β-Ga2O3 (C2/m) with Cl on 2.78% of the O sites (1.6×10²¹ cm⁻³), periodic array of neutral dopants, site beside 3 Ga (1 of them tetrahedral), at the undoped r2SCAN lattice, site symmetry m
functional: r²SCAN
remark: not checked against measurements
mean NN distance dNN of Cl: 2.348 Å
smallest interatomic separation between Cl and its nearest neighbors (NN): 2.292 Å
longest Cl nearest-neighbor bond length: 2.376 Å
Cl off-center displacement: 0.39 Å
average nearest-neighbor distance of the replaced atom in the undoped crystal: 1.909 Å
average relative lattice constant change expected on relaxing the supercell: 0.843 %